DFT results

We ran DFT (LDA) on Mo₂Se₈VW in Pmm2 and found that its density of states within about 0.4 eV of the Fermi level is 0.387 states/eV per atom.

We ran EV93 on a (110) slab of Pb₂SeTe in P2/m (7.7 Å film) and found that its electron affinity is 3.45 eV.

When a (001) slab of NpS₂ in P4/nmm (7.5 Å film) is calculated with DFT (LDA) (remark: doubtful: it includes the strain energy of another functional's geometry), the surface energy is 0.79 J/m2.

When silicon substituting for carbon (site 1 of 6) in C₆CrMo₃Ta₂ in P3m1 (1 in 24) is calculated with DFT-PBEsol, the density of states within about 0.4 eV of the Fermi level is 0.461 states/eV per atom.

When the (001) surface of Ti4Pd4Zn in I4/mmm (5.7 Å film) is calculated with vdW-DF-cx (remark: doubtful: it includes the strain energy of another functional's geometry), the surface energy is 2.26 J/m2.

When Ge₄S₂SeTe in R3m is calculated with DFT-r2SCAN, the volume is 23.4 Å³/atom.

We ran DFT-r2SCAN on a neutral Zn vacancy (site 3 of 3) in Sr4AuZn3 in Pmm2 (32-atom cell, from the pure elements) and found that its formation energy is 0.69 eV.

We ran MEAM (force field) on Mn2Fe2Co3 in Imm2 and found that its volume is 11.6 Å³/atom.

We ran PET-OMat-S (machine-learned potential) on a (112̄0) slab of CN₃Ti₂Zr₂ in R3m (6.3 Å film) and found that its surface energy is 2.55 J/m2.

When In substituting for Ga (site 2 of 3) in Ga2AlSb3 in Pmm2 (1 in 8) is calculated with MACE-MPA-0+D3(BJ) (machine-learned potential), the substitution energy is 0.21 eV.

When a (112̄0) slab of Cu₇Pd₂ in P3̄1m (6.8 Å film) is calculated with DFT-HSE06 (remark: doubtful), the work function is 4.55 eV.

We ran HSE12s on Br substituting for F in Rb2ScAgF6 in I4/mmm (1 in 18) and found that its calculated widest gap near the Fermi level is 4.802 eV and its calculated gap between filled and empty levels is 4.802 eV.